DFT results

With optB88-vdW//rev-vdW-DF2, we obtain for HI on I/Mo(321) at an I precoverage of 5.4 atoms/nm² (slab cell with a surface area of 1.11 nm²) (remark: the same calculation in rev-vdW-DF2 missed its lab check on clean surfaces; it binds differently on the clean surface) a ΔΔE_ads vs. clean surface (positive = weaker binding) of 0.64 eV.
With PBE0-D3(BJ)//ωB97X-D3(BJ), we obtain for the gas-phase reaction Pt(CO)<sub>2</sub>(C5H5N) → Pt(CO)<sub>2</sub> + C5H5N (py: pyridine) (remark: not checked against measurements) a bond dissociation energy at 0 K of 0.65 eV.
Calculations on a surface Al atom (bonded to 2 Al, and to 3 F and Cl of the adsorbate; 1.9 Å above the adsorbate-free surface's top heavy atom) beside reacted ClF3 (split into Cl (on Al) and 3 × F (on Al)) on clean (111) surface of aluminum (areal coverage of 0.91 per square nanometer) with r2SCAN ΔSCF on r2SCAN+rVV10 geometries (remark: its lab check passed, but had no case like this; other products may be lower) yield an Al 2p3/2 core-level binding energy (CLBE, Fermi-level reference, aligned to one measured peak) of 74.50 eV, an Al 2p3/2 chemical shift referenced to the substrate's own Al 2p3/2 line of 1.85 eV, an Al 2p3/2 CLS in the initial-state approximation, relative to the substrate peak of 1.00 eV and a final-state contribution to the Al 2p3/2 core-level shift relative to the substrate peak of 0.85 eV.
With HSE06 (partly with r2SCAN force constants) + T-matrix and Boltzmann transport, we obtain for a N-for-O substitution in indium gallium zinc oxide in R3m (ordered crystal model, O site in a 3 Ga/1 Zn coordination shell, defect charge q = -1, N<sub>def</sub> = 1×10^20 cm^-3, phonon-electron scattering omitted) (remark: the same calculation in r2SCAN missed its lab check on dopants that give free carriers; the defect's scattering is probably a little low; the real, disordered material conducts heat much less well) a c-axis lattice thermal conductivity κ<sub>L</sub> at 300 K of 17.0 W m⁻¹ K⁻¹.
Calculations on H transport along the coincidence interface of Cu(111) with TaN(0001) of WC type, Ta-terminated (surface cell ratio 4:3, misorientation 30°, ε1 = -0.6% and ε2 = -0.6% in TaN) with RPBE (remark: the same calculation in r2SCAN missed its lab check; an idealized interface) yield an energy difference between substitutional H and the most stable state of H there of 0.52 eV and a relative stability of the H interstitial (energy above the lowest-energy H state there) of 0.00 eV.
Calculations on oxygen vacancy near the a-ZrO<sub>2</sub>/a-SiO<sub>2</sub> interface (within a-SiO<sub>2</sub>, 4.1 Å beyond interface 2, first shell of 2 Si) with HISS (remark: one site in one model; shallow levels aren't counted) yield a thermodynamically stable charge state with E<sub>F</sub> at the valence band maximum of amorphous ZrO<sub>2</sub> of 2 e and an equilibrium charge state at E<sub>F</sub> = E<sub>C</sub> in a-ZrO<sub>2</sub> of 0.00 e.
With ωB97M-V/SMD//B3LYP-D4, we obtain for the aqueous cleavage of the Si-H bond of Si(SiH3)(SnH3)(OH)-H (a cluster model of SiGeSn) by F⁻ (3 further explicit waters, etchant at 1 mol/L, associative path) (remark: this method missed its lab check) a ΔE<sub>el</sub>(separated reactants → reactant complex) of -48.9 kJ mol⁻¹, a relative electronic energy of the adduct intermediate (separated reactants set to zero) of -41.9 kJ mol⁻¹, an electronic energy of the second transition state relative to the separated reactants (Si-H breaks and 3 H transfers) of 29.5 kJ/mol and an electronic energy ΔE of the product complex referenced to the free reactants of -85.0 kJ mol⁻¹.
With HISS, we obtain for the H interstitial near the amorphous HfO<sub>2</sub>/monolayer WS<sub>2</sub> interface (0.4 Å deep on the ML WS<sub>2</sub> side of interface 2, +1 charge state bonded to 1 O, -1 charge state bonded to 1 Hf) (remark: one site in one model; one charge is only metastable; the same calculation in HSE06 missed its lab check) an E(+1/0) − E<sub>v</sub>, 1L-WS<sub>2</sub> of 4.46 eV and an E(+1/-1) − E<sub>v</sub>, 1L-WS<sub>2</sub> of 2.99 eV.
With RPBE//rev-vdW-DF2, we obtain for the fragmentation of adsorbed AlH(CH<sub>3</sub>) into AlH and CH<sub>3</sub> adspecies on Al-terminated NiAl(100) (remark: this method puts whole depositions too far uphill) a reaction energy at infinite separation of the adsorbed species of -0.18 eV.
With HISS, we obtain for interstitial H in CaF2 in Fm-3m (net spin 1 μB at charge 0 and 0 μB at charge -1) (remark: one charge is never the lowest (negative U); such values missed their lab check) a photoluminescence linewidth at 0 K for recombination of a conduction-band electron with the defect in charge state 0 of 0.74 eV and a 0 K emission peak width (FWHM) for capture of a VBM hole by the -1 charge state of 0.75 eV.
With transition-state theory on RPBE//r2SCAN+rVV10, we obtain for the reaction O-H* + WF6 → O-WF5* + HF (first ligand exchange) on α-quartz SiO2(0001) with 9.7 geminal silanols per nm² (1.44 nm² cell) (remark: r2SCAN+rVV10 missed its lab check on barriers; a lower path may exist) a decadic logarithm of the rate of passage over the barrier (s⁻¹ per empty site) starting from gas at 1 Torr and 100 °C of -22.8, a decadic logarithm of the rate of passage over the barrier (s⁻¹ per empty site) starting from gas at 1 Torr and 200 °C of -18.0, a decadic logarithm of the rate of passage over the barrier (s⁻¹ per empty site) starting from gas at 1 Torr and 300 °C of -14.7 and a decadic logarithm of the rate of passage over the barrier (s⁻¹ per empty site) starting from gas at 1 Torr and 400 °C of -12.5.
Calculations on the removal of one surface atom as AlCl3(g) on initially pristine α-Al<sub>2</sub>O<sub>3</sub>(1-102) after substitution of 2 Cl for each of 1.6 O atoms per nm² (1.22 nm² slab cell) with RPBE//r2SCAN+rVV10 (remark: not checked against measurements; a rebuilt layer, which a real surface needn't reach; an upper bound) yield an energy cost of removal at the easiest site found, with any ligands abstracted from the surface of 2.52 eV.
Calculations on the IrO<sub>2</sub>(110)-supported Rh_5 cluster (bare support) (most stable cluster geometry obtained, surface reaction not included) with GGA-PBEsol (remark: the same calculation in r2SCAN+rVV10 missed its lab check; may include a change of the surface itself; the thin slab distorts) yield an E_(N−1) + E<sub>1</sub> − E<sub>N</sub> (adsorbed clusters and isolated adatom) of 1.69 eV.
With r2SCAN molecular dynamics, we obtain for one impact of a neutral 15 eV Ar atom on (2×1)-reconstructed Si<sub>0.5</sub>Ge<sub>0.5</sub>(100) surface with every dimer atom capped by a single Cl (θ = 0°, impact point 0.1 Å from the uppermost Si atom, impact parameter 0.64 Å to an Cl at +1.9 Å and 0.10 Å to an Si at 0 Å relative to the top, T<sub>s</sub> = 0 K, depth positive below the highest host atom, negative above) (remark: one trajectory, not a mean) a projectile depth d(t = 60 fs) of -2.89 Å, a projectile depth d(t = 98.3 fs) of -2.83 Å, a projectile depth d(t = 182.3 fs) of -3.24 Å, a projectile depth d(t = 266.3 fs) of -3.81 Å, a projectile depth d(t = 350.3 fs) of -4.54 Å and a projectile depth d(t = 434.3 fs) of -5.30 Å.
Calculations on diffusion of the Zn<sub>Ga</sub>-V<sub>Ga</sub> complex in zinc blende gallium phosphide in F-43m (path: the lowest for long-range travel, charge -4) with HSE (remark: the pair may not be bound; a rival form or path lies close; not checked against measurements) yield a migration volume (positive if pressure raises the barrier) of 0.3 Å^3, a rate of change of the diffusion barrier with equibiaxial tensile strain in the (001) plane, lowest value over orientations of -50 meV/%, a strain derivative of the migration barrier for biaxial strain in the (001) plane (tensile positive), maximum over orientations of 93 meV/%, a (∂E<sub>m</sub>/∂ε)_min over orientations, uniaxial stress along [110], tension positive of -27 meV/% and a (∂E<sub>m</sub>/∂ε)_max over orientations, uniaxial stress along [110], tension positive of 60 meV/%.
With rev-vdW-DF2 with spin-orbit coupling, we obtain for a bilayer of GaSe-type GaInSe2 (Se-In-Ga-Se from the bottom) on ZrSe2 in AbC AccA stacking (stacking sequence read from the bottom up, capital letters denote anions, lattice-matched by strain) (remark: not checked against measurements) a VBM at Γ relative to the vacuum level above of -5.451 eV, a layer-resolved VBM weight (layer 1, numbered bottom to top) of 94 %, a layer-resolved VBM weight (layer 2, numbered bottom to top) of 6 %, an energy of the conduction band bottom at M with the top-side vacuum level set to zero of -5.011 eV, a CBM weight on layer 1 from the bottom of 99 % and a CBM weight on layer 2 from the bottom of 1 %.
Calculations on a pair made of a Zr-for-Al substitution and a H interstitial defect in wurtzite aluminum nitride in P6<sub>3</sub>mc (charge state 0, Cs symmetry) with HSE06 at r2SCAN's lattice yield an average distance between the defect H atom and 2 neighboring Al atoms of 1.819 Å.
Calculations on a free-standing (110) film of 6 cation layers cut from rutile (P42/mnm) TiO2 (2×1 cell, bare, doped with 1 Zr for Ti per 38 Å² cell, dopants in the second cation layer) with one-shot HSE06 on r2SCAN+rVV10 orbitals and geometries (remark: not checked against measurements; the k-mesh can miss a band edge) yield an ionisation potential of the dopant-side surface of 8.54 eV and an IP (far surface) of 8.32 eV.
With GGA-PBEsol, we obtain for the band of the umbrella of CH3 bonded to N (one mode per cell) at the reacting site after the step NMe2* → MeN=CH2* + H* (earlier: NMe2 is adsorbed alone) on clean (0001) surface of ruthenium (1.0 nm² per periodic cell) (remark: not checked against measurements; the product may have lower forms) a per-cell infrared absorption intensity for light polarized normal to the surface of 0.1 km/mol.
Calculations on the transition state of the gas-phase ligand exchange Ti(N(CH3)2)3Cp + SiH2Cl2 → Ti(N(CH3)2)2CpCl + SiH2ClN(CH3)2 (singlet reaction channel) with ωB97X-D3(BJ) yield a r(Ti–N) for the bond being broken of 2.35 Å, a Mayer bond order of the breaking Ti–N bond of 0.40, a r(Si–Cl) for the bond being broken of 2.28 Å, a Mayer bond order of the breaking Si–Cl bond of 0.69, a Ti-Cl distance (forming bond) of 2.64 Å and a forming-bond Ti-Cl Mayer BO of 0.55.
Calculations on a pair made of a Zr-for-Hf substitution and a N interstitial defect in monoclinic hafnium oxide (charge +2, spin 1/2, about C1 symmetry, nucleus: O with 1 N at 1.35 Å and 3 Hf at 2.21 to 2.43 Å, 1.35 Å from the atom with the most spin) with PBEsol on HSE06 geometries yield an isotropic ¹⁷O HFCC of -7.49 MHz, an electron–nuclear dipolar coupling constant T for ¹⁷O (A∥ = A<sub>iso</sub> + 2T) of -26.3 MHz, an electric quadrupole interaction constant eQV_zz/h of O-17 of -10.6 MHz and a Voronoi spin population of the atom of 0.149 electrons.
With r2SCAN on r2SCAN+rVV10 geometries, we obtain for a Cl atom (bonded to W, and to Rh of the surface) of intact adsorbed WOCl4 on clean (111) surface of rhodium (areal coverage of 1.01 per square nanometer) (remark: partly dissociated, with a bond stretched by over 18%; at best metastable, as a reacted form is lower) a Cl Bader charge (ground state) of -0.44 e, a Q<sub>Bader</sub> of Cl (final state, incl. core-hole charge) of 0.00 e and an adsorbate Bader electron gain in the core-hole state (overstates charge transfer) of 0.72.
Calculations on SiH<sub>2</sub>I/Si-covered δ-Ni<sub>2</sub>Si(100) (b < a < c, Ni-terminated, 13.4 Si/nm²) (slab cell with a surface area of 1.05 nm²) with optB88-vdW//rev-vdW-DF2 (remark: the same calculation in rev-vdW-DF2 missed its lab check on clean surfaces; the surface itself rearranges; a pose with a barely broken bond is lower; an adsorbed state may be short-lived) yield a ΔΔE_ads vs. clean surface (positive = weaker binding) of 0.90 eV.
Calculations on O3 adsorbed on TiN(111), with a full layer of F in the places of the next N (coverage 1.08 per nm², intact) with r2SCAN+rVV10 (remark: an idealized termination; at best metastable, as a reacted form is lower in r2SCAN+rVV10; a bond of the surface opens) yield a Q<sub>Bader</sub>(adsorbate), net of -1.24 e and a change in surface work function due to the adsorbate of 0.83 eV.
Calculations on an O atom (bonded to 3 Ga; 3.01 Å from the defect) at interstitial H (charge +1; as a hydroxyl; nearest metals Ga at 2.4 Å, Ga at 2.5 Å, Ga at 2.7 Å, Ga at 3.1 Å and Ga at 3.4 Å) in amorphous Ga-Zn oxide (Ga:Zn = 5:1) with LAK on r2SCAN geometries (remark: such values missed their lab check; a learned potential made the glass; includes a lasting rearrangement of the glass) yield a C_Q(¹⁷O) of 6.03 MHz.
Calculations on the reaction Al(CH3CH(CH2)CH3)2(acac)* → Al(CH3CH(CH2)CH3)(acac)* + CH3CH(CH2)CH3* on Al/Cu-terminated η2-CuAl(001) (axes b < c < a) (acac: acetylacetonate) with rev-vdW-DF2 (remark: this method missed its lab check) yield an activation energy (E<sub>a</sub>) relative to the adsorbed reactant state of 0.43 eV and a transition-state energy referenced to the vapor-phase reactant of -2.00 eV.
With TASK on r2SCAN geometries, we obtain for Si (Fd-3m) with Zn on 3.12% of the Si sites (1.5×10²¹ cm⁻³) (periodic array of neutral dopants, at the undoped r2SCAN lattice, no spin-orbit coupling) (remark: not checked against measurements; the band is ill-defined at some k-points; the mass is rough, as the band is strongly mixed) a folding-corrected band slope dE/dk at the Fermi surface relative to the undoped band's of 0.94.
Calculations on Al(acac)(CH<sub>3</sub>)<sub>2</sub> → Al(acac)(CH<sub>3</sub>) + CH<sub>3</sub>, all adsorbed on Ni(111) (acac: acetylacetonate) with rev-vdW-DF2 (remark: this method missed its lab check; a pose with a barely broken bond is lower; DFT didn't follow the whole path) yield an activation energy (E<sub>a</sub>) relative to the adsorbed reactant state of 0.14 eV.
With GGA-PBEsol, we obtain for ZnO, layered hexagonal, buckling suppressed by constraint, Cd dopant on 25% of cation sites (wz (0001) in-plane lattice, ε<sub>∥</sub> = 0%, 1 SQS, Zn<sub>36</sub>Cd<sub>12</sub>O<sub>48</sub>) (remark: not checked against measurements) a lattice parameter a of 3.321 Å and a c-axis lattice constant of 5.084 Å.
Calculations on a shorted capacitor of polar (Pca21) Hf0.5Zr0.5O2 (001) on Ti-ended TiN(111) and under Au(111) (8 cation planes thick, ordered alloy, rock-salt TiN and fcc Au strained to fit the film, abrupt single-domain model, polarization counted from cubic fluorite, polarized away from the top interface) with PBEsol on r2SCAN+rVV10 geometries (remark: the same calculation in HSE06 missed its lab check; the film became distorted at an interface) yield an electron Schottky barrier height with polarization pointing away from the interface of 2.13 eV, an electron Schottky barrier height with polarization pointing toward the interface of 0.25 eV, a φ<sub>Bp</sub> at the interface where P points from the electrode into the film of 1.93 eV and a hole barrier height for polarization directed toward the interface of 3.80 eV.
With transition-state theory with Eckart tunneling on ωB97M-V//ωB97X-D3(BJ), we obtain for the gas-phase protolysis Ta(CH3)3Cl2 + CH3C(O)OH → Ta(CH3C(O)O)(CH3)3Cl + HCl (remark: this method missed its lab check on rates) a log10 k at 100 °C (high-pressure limit, k in cm³ molecule⁻¹ s⁻¹) of -14.9, a log10 k at 200 °C (high-pressure limit, k in cm³ molecule⁻¹ s⁻¹) of -15.0, a log10 k at 300 °C (high-pressure limit, k in cm³ molecule⁻¹ s⁻¹) of -15.0 and a log10 k at 400 °C (high-pressure limit, k in cm³ molecule⁻¹ s⁻¹) of -14.9.
With RPBE//rev-vdW-DF2, we obtain for the reaction Co(acac)2* → Co(CH3C(O)CHC(CH2)O)(acac)* + H* on Si-terminated CoSi2(111) precovered with 2.7 acac per nm² (1.49 nm² cell, acac: acetylacetonate) (remark: the barrier may be far too high, as the path may not begin at the reactant's lowest pose; the surface itself rearranges; the layer rearranges into a higher form than its reference, and a lower one may exist; the search may have missed a lower arrangement of the layer) a transition-state energy referenced to the vapor-phase reactant of 2.87 eV.